Calculated properties

BaCaTiRuO6 in Pmmm by r²SCAN → density of states within about 0.4 eV of the Fermi level 0.349 states/eV per atom, shear modulus (Hill average) 87.81 GPa, Young's modulus (Hill average) 228.4 GPa